Compound, Symmetry, Method, Remark, Result
tetragonal Fe2 O1 Sc4, I4/mmm, MACE-MPA-0 (machine-learned potential), -, lowest zone-centre optic mode frequency (negative when imaginary) 48.01 1/cm
tetragonal Hf1 Mo1 Nb1, I4mm, PET-OMAD-S (machine-learned potential), -, lowest zone-centre optic mode frequency (negative when imaginary) 125.5 1/cm
hexagonal Co7 Mo1, P-6m2, r2SCAN meta-GGA, doubtful, lowest zone-centre optic mode frequency (negative when imaginary) 115.6 1/cm
orthorhombic Fe2 In1 Y2, Cmmm, GGA-PBEsol, -, lowest zone-centre optic mode frequency (negative when imaginary) 107.3 1/cm
rhombohedral Al1 As7 B6, R3, GFN1-xTB (tight binding), -, lowest zone-centre optic mode frequency (negative when imaginary) 136.6 1/cm
tetragonal Co2 Hf2 In1 Ir2 Zn1, P-4m2, PET-OMat-S (machine-learned potential), -, lowest zone-centre optic mode frequency (negative when imaginary) 77.74 1/cm
tetragonal Al2 Hf1 N4 Zn1, I-42m, GGA-PBEsol, -, lowest zone-centre optic mode frequency (negative when imaginary) 167.2 1/cm; ε∞ (isotropic average) 5.857; zero-frequency electronic refractive index (directional average) 2.420; Δn (ne − no) 0.038
YTaGa, P4/nmm, GGA-PBEsol, -, lowest zone-centre optic mode frequency (negative when imaginary) 96.16 1/cm
Ca2TiO4, P4122, SevenNet-l3i5 (machine-learned potential), -, lowest zone-centre optic mode frequency (negative when imaginary) 76.30 1/cm
tetragonal Ca1 Ir2 Pb7, I4/mmm, GGA-PBEsol, -, lowest zone-centre optic mode frequency (negative when imaginary) 29.60 1/cm
trigonal Hf3 N6 Ta1 Zr2, P3m1, PET-OMAD-S (machine-learned potential), -, lowest zone-centre optic mode frequency (negative when imaginary) 62.84 1/cm
Ca2ZnSb2, C2/m, GGA-PBEsol, -, lowest zone-centre optic mode frequency (negative when imaginary) 49.81 1/cm